DFT results

Within DFT-PBEsol, GaIn2Sc2N5 (space group R3m, no. 160) is found to have an average electron effective mass of 0.36 m0.
Within DFT (LDA), C4H4GaI3N2 (space group P-1, no. 2) (remark: doubtful) is found to have an average electron effective mass of 5.00 m0.